* MnSn2O6 (P42/mnm): r2SCAN+U C11 273 GPa, C12 188 GPa, C13 147 GPa, C33 459 GPa, C44 111 GPa, C66 211 GPa
* ordered Sr0.5Ca2.5Mn2GaO8 (Pm): r2SCAN+U C44 85.3 GPa, C55 43.3 GPa, C66 78.6 GPa, C15 1.2 GPa, C25 0.6 GPa, C35 -0.3 GPa
* La3Ni2In7 (Cmmm): r²SCAN C44 21.7 GPa, C55 38.2 GPa, C66 27.8 GPa
* CaNi2Al3 (Cmcm): r²SCAN C11 97.4 GPa, C12 85.1 GPa, C13 48.7 GPa, C22 175 GPa, C23 55.1 GPa, C33 220 GPa
* PS2 (C2): r2SCAN+rVV10 C46 -2.9 GPa
* ordered In0.5Ga0.5AlO3 (C2/c): r²SCAN C44 79.4 GPa, C55 83.5 GPa, C66 54.6 GPa, C15 -31.8 GPa, C25 16.2 GPa, C35 -4.4 GPa
* ScPtP (Pnma): r²SCAN C44 84.2 GPa, C55 80.8 GPa, C66 75.9 GPa
* Ni8ZnP2 (P-1): r²SCAN C11 281 GPa, C12 168 GPa, C13 156 GPa, C22 254 GPa, C23 161 GPa, C33 322 GPa